| Formula | Space group | System | Functional | Remark | Result |
|---|---|---|---|---|---|
| Bi(0001) on BN(110) (zinc blende structure) | - | - | r2SCAN+rVV10 | - | spacing 3.19 Å |
| InAsS | P2$_1$/m | - | r2SCAN+rVV10 | - | vibrational free energy (200 K) 2 meV/atom |
| gamma-gallium selenide | - | $\mathrm{V_{Se}}$ defect, site 3a at 0 0 0.48 | DD-RSH-CAM | further charges may be stable | transition level above valence band (0/-1) 1.44 eV; transition level below conduction band (0/-1) 0.71 eV; transition level above valence band (-1/-2) 1.71 eV; transition level below conduction band (-1/-2) 0.43 eV |
| wolframite-type iron(III) niobate | - | - | r2SCAN + spin-orbit coupling | - | orbital moments (spins along [−0.28 0 1], Fe) 0.015 μB; orbital moments (spins along b, Fe) 0.015 μB |
| C$_{14}$H$_{18}$Cl$_2$HgN$_2$ | P$\bar{4}$b2 | - | r2SCAN+rVV10 | - | field gradient's asymmetry (N) 0.24; field gradient Vzz (Hg) -28.8 ×10²¹ V/m²; field gradient's asymmetry (Hg) 0.07 |
| Y3CuSiS7 | P63 | - | r2SCAN + spin-orbit coupling | - | undoped carriers of each sign (900 K) 7.6e+14 per cm³ |
| CuNb$_3$O$_8$ | P2$_1$/c | $\mathrm{Mg_{Cu}}$ defect, in the growth that favours it most | r2SCAN with HSE06 band edges | further charges may be stable | formation energy with Fermi level at valence band top (charge +1) -0.43 eV; formation energy with Fermi level at valence band top (charge 0) 1.11 eV |
| B3 aluminum phosphide | - | $\mathrm{Al_{P}}$ defect | r2SCAN with HSE06 band edges | - | transition level above valence band (+1/0) 0.98 eV; transition level below conduction band (+1/0) 1.31 eV; transition level above valence band (0/-1) 1.73 eV; transition level below conduction band (0/-1) 0.56 eV |